Relaxed structures from a DFT study of the aqueous equilibrium [TaO(C3H2O4)(OH)2(H2O)]⁻ ⇌ [TaO(C3H2O4)(OH)3]²⁻ + H⁺; ligand, in any protonation state: malonate

They can include metastable forms and fragments. Learned potentials proposed many of the starting structures.

A dissolved species (3 C, 5 H, 8 O and 1 Ta atoms, charge -2, singlet), relaxed in B3LYP-D4 in a continuum of water:
17
pbc="F F F"
Ta 0.683 0.877 -1.139
O -0.753 0.788 0.614
C -1.164 -0.155 1.376
O -2.039 -0.001 2.248
C -0.511 -1.528 1.22
C -0.334 -2.019 -0.21
O 0.169 -1.203 -1.073
O -0.645 -3.183 -0.501
H 0.504 -1.438 1.648
H -1.06 -2.275 1.803
O -1.032 1.183 -2.12
O 2.047 0.504 0.279
O 1.76 0.638 -2.549
O 0.818 2.843 -0.811
H -1.846 1.268 -1.603
H 1.777 0.531 1.208
H 1.627 3.169 -0.391

A dissolved species (3 C, 7 H, 9 O and 1 Ta atoms, charge -2, singlet), relaxed in B3LYP-D4 in a continuum of water:
20
pbc="F F F"
Ta 1.692 -0.48 0.933
O 0.247 0.097 -0.732
C -0.825 0.792 -0.738
O -0.988 1.817 -0.027
C -1.962 0.288 -1.595
C -2.768 -0.818 -0.874
O -3.765 -1.273 -1.489
O -2.389 -1.193 0.274
H -1.574 -0.14 -2.531
H -2.653 1.105 -1.847
O 2.901 0.676 -0.173
O 2.067 -2.143 -0.054
O 2.754 -0.631 2.355
O -0.017 -1.08 1.723
O 0.946 1.558 1.694
H 2.521 1.088 -0.962
H 2.854 -2.661 0.164
H -0.85 -1.075 1.197
H 1.619 2.251 1.606
H 0.19 1.822 1.075

A dissolved species (3 C, 5 H, 8 O and 1 Ta atoms, charge -2, singlet), relaxed in B3LYP-D4 in a continuum of water:
17
pbc="F F F"
Ta 0.396 1.067 1.097
O 0.369 -0.695 -2.954
C 0.178 -0.571 -1.731
O 0.657 0.394 -1.037
C -0.633 -1.641 -1.001
C -1.646 -1.153 0.026
O -1.28 -0.239 0.86
O -2.775 -1.666 0.06
H 0.099 -2.253 -0.444
H -1.132 -2.291 -1.728
O 1.452 -0.628 1.419
O -0.817 2.429 0.232
O 0.04 1.504 2.79
O 2.028 2.161 0.822
H 1.542 -0.886 2.347
H -0.955 2.361 -0.723
H 2.477 2.108 -0.035

A dissolved species (3 C, 5 H, 8 O and 1 Ta atoms, charge -2, singlet), relaxed in B3LYP-D4 in a continuum of water:
17
pbc="F F F"
Ta 0.388 1.064 1.023
O 0.351 -0.783 -3
C 0.13 -0.615 -1.787
O 0.62 0.354 -1.109
C -0.741 -1.631 -1.049
C -1.756 -1.055 -0.072
O -1.353 -0.156 0.761
O -2.921 -1.479 -0.077
H -0.05 -2.252 -0.452
H -1.248 -2.283 -1.769
O 1.433 -0.628 1.351
O -0.616 2.543 0.118
O -0.062 1.45 2.709
O 2.082 2.093 0.776
H 1.48 -0.913 2.274
H -0.625 2.574 -0.85
H 2.889 1.715 1.154

A dissolved species (3 C, 5 H, 8 O and 1 Ta atoms, charge -2, singlet), relaxed in B3LYP-D4 in a continuum of water:
17
pbc="F F F"
Ta 1.087 -0.701 0.406
O -0.97 -0.336 0.937
C -1.967 0.211 0.33
O -3.09 0.311 0.844
C -1.739 0.718 -1.088
C -0.45 1.496 -1.321
O 0.632 1.028 -0.802
O -0.471 2.525 -2.012
H -1.678 -0.179 -1.731
H -2.599 1.312 -1.416
O 3 -0.486 -0.031
O 1.188 -2.087 1.823
O 0.589 -1.802 -0.933
O 1.428 0.713 1.909
H 3.348 -0.921 -0.822
H 0.978 -2.994 1.558
H 0.714 1.194 2.348

A dissolved species (3 C, 7 H, 9 O and 1 Ta atoms, charge -2, singlet), relaxed in B3LYP-D4 in a continuum of water:
20
pbc="F F F"
Ta -0.898 -1.481 -0.281
O -1.232 2.026 0.481
C -0.143 1.459 0.699
O -0.014 0.18 0.799
C 1.134 2.258 0.826
C 2.002 2.225 -0.453
O 1.64 1.503 -1.428
O 3.035 2.939 -0.437
H 0.909 3.309 1.057
H 1.746 1.85 1.644
O 0.774 -2.499 0.247
O -1.73 -2.823 -1.418
O -1.523 -2.167 1.48
O 0.099 -0.7 -1.764
O -2.469 -0.283 -0.383
H -2.307 0.63 -0.054
H 1.541 -2.354 -0.325
H -2.324 -3.517 -1.098
H -0.92 -2.652 2.061
H 0.679 0.097 -1.653

A dissolved species (3 C, 3 H, 7 O and 1 Ta atoms, charge -2, singlet), relaxed in B3LYP-D4 in a continuum of water:
14
pbc="F F F"
Ta 0.84 0.235 -1.547
O -1.33 2.408 1.469
C -0.751 1.454 0.936
O -0.254 1.517 -0.254
C -0.575 0.146 1.696
C -0.797 -1.109 0.864
O -0.228 -1.155 -0.296
O -1.475 -2.04 1.313
H 0.478 0.121 2.034
H -1.218 0.135 2.583
O -0.014 0.744 -3.054
O 2.347 1.218 -1.367
O 1.765 -1.445 -2.119
H 1.212 -2.228 -2.257

A dissolved species (3 C, 7 H, 9 O and 1 Ta atoms, charge -2, singlet), relaxed in B3LYP-D4 in a continuum of water:
20
pbc="F F F"
Ta 1.14 0.663 0.633
O -0.848 0.805 -0.127
C -1.769 0.216 -0.811
O -2.899 0.707 -0.954
C -1.457 -1.137 -1.443
C -2.045 -2.275 -0.583
O -1.468 -2.518 0.523
O -3.053 -2.885 -1.008
H -1.914 -1.166 -2.44
H -0.372 -1.273 -1.525
O 2.99 0.664 1.302
O 0.477 1.296 2.411
O 0.693 -1.157 1.063
O 1.107 2.587 -0.001
O 1.851 0.138 -1.156
H 3.138 0.906 2.228
H 0.489 2.24 2.622
H -0.134 -1.7 0.873
H 1.925 3.077 0.173
H 2.15 0.812 -1.782

A dissolved species with 12 outer waters (3 C, 29 H, 20 O and 1 Ta atoms, charge -2, singlet), relaxed in B3LYP-D4 in a continuum of water:
53
pbc="F F F"
Ta -0.327 -0.331 0.61
O -0.957 -1.559 -3.53
C -0.968 -1.644 -2.285
O -0.331 -0.836 -1.532
C -1.733 -2.779 -1.618
C -2.531 -2.42 -0.372
O -2.02 -1.606 0.484
O -3.641 -2.947 -0.187
H -0.972 -3.51 -1.291
H -2.385 -3.277 -2.343
O 0.751 -2.037 0.692
O -1.546 1.123 -0.022
O -0.484 0.009 2.375
O 1.317 0.727 0.23
H 1.287 -2.159 1.509
H -1.472 1.446 -0.951
H 1.772 0.618 -0.639
O -2.224 3.494 1.074
H -2.063 2.584 0.71
H -1.65 4.047 0.507
O -0.472 2.706 3.123
H -0.473 1.741 2.923
H -1.156 3.067 2.514
O 2.598 0.206 -2.155
H 2.625 -0.766 -1.944
H 3.522 0.486 -2.236
O 2.406 -2.39 -1.398
H 3.218 -2.784 -1.045
H 1.799 -2.293 -0.61
O -4.785 -4.74 -1.938
H -5.614 -4.992 -1.506
H -4.367 -4.095 -1.318
O -0.165 4.395 -0.739
H 0.488 4.052 -0.071
H 0.173 5.259 -1.018
O 3.374 0.218 1.974
H 2.627 0.429 1.359
H 3.392 0.955 2.602
O -1.156 2.391 -2.456
H -0.486 1.904 -2.989
H -0.68 3.109 -1.984
O 1.453 3.284 1.143
H 0.852 3.189 1.916
H 1.465 2.367 0.77
O 2.378 -2.17 2.993
H 1.696 -1.898 3.649
H 2.795 -1.322 2.712
O 0.56 0.786 -4.01
H 1.33 0.62 -3.422
H 0.022 -0.034 -3.915
O 0.273 -1.27 4.594
H -0.054 -0.746 3.811
H 0.541 -0.607 5.247

A dissolved species with 12 outer waters (3 C, 29 H, 20 O and 1 Ta atoms, charge -2, singlet), relaxed in B3LYP-D4 in a continuum of water:
53
pbc="F F F"
Ta -0.244 0.63 0.359
O 0.328 -1.246 -3.573
C -0.157 -1.024 -2.436
O 0.172 -0.012 -1.746
C -1.129 -2.047 -1.865
C -2.176 -1.575 -0.871
O -1.874 -0.641 -0.042
O -3.285 -2.136 -0.845
H -0.503 -2.776 -1.317
H -1.616 -2.596 -2.679
O 0.749 -1.06 0.775
O -1.462 1.954 -0.59
O -0.737 1.038 2.07
O 1.33 1.731 0.193
H 0.285 -1.748 1.307
H -1.198 2.881 -0.457
H 2.025 1.671 -0.522
O -0.677 -2.877 2.315
H -0.161 -3.23 3.055
H -1.287 -2.207 2.722
O 4.791 0.127 0.342
H 4.151 -0.053 1.081
H 5.481 0.683 0.733
O 2.727 0.073 -3.849
H 1.858 -0.397 -3.776
H 3.371 -0.621 -4.052
O -0.21 -3.48 -5.068
H 0.408 -3.415 -5.811
H -0.028 -2.676 -4.522
O 2.963 -0.527 2.252
H 2.575 0.161 2.837
H 2.19 -0.778 1.681
O -1.352 3.598 2.663
H -1.157 2.638 2.491
H -0.916 3.792 3.506
O -4.505 -1.397 1.54
H -5.033 -2.154 1.836
H -4.116 -1.678 0.675
O -2.679 1.258 -2.9
H -2.244 1.543 -2.053
H -3.585 1.593 -2.835
O -2.322 -0.9 3.233
H -3.101 -1.031 2.644
H -1.808 -0.157 2.83
O 1.431 1.326 3.733
H 1.18 0.978 4.601
H 0.623 1.213 3.17
O 0.177 4.357 0.426
H 0.714 3.542 0.334
H -0.345 4.193 1.244
O 3.333 1.522 -1.553
H 3.906 0.986 -0.954
H 3.135 0.952 -2.333
